{"compound": "amorphous SiO2 with 4.1 Si-CH3 per nm²", "system": "C atom (in C4F5; bonded to F and 2 C) of reacted hexafluorobutadiene (split into C5H3F5 (with CH3 from the slab, with no bond to the surface) and F (on Si)), coverage 0.69 per nm²", "method": "r2SCAN on r2SCAN+rVV10 geometries", "remark": "one small patch, and a learned potential made the glass; other products may be lower", "ground-state QTAIM charge of C [e]": 0.58, "QTAIM charge of C in the presence of the core hole, including the hole's charge [e]": -0.41, "adsorbate Bader electron gain in the core-hole state (overstates charge transfer)": 0.18}
{"compound": "α-Al2O3", "system": "vacancy-carbon pair (V_{Al}–C_{Al}), charge -2, atom: C with 3 O at 1.29 Å, part of the defect", "method": "r2SCAN", "C Bader charge q (ground state) [e]": 2.34}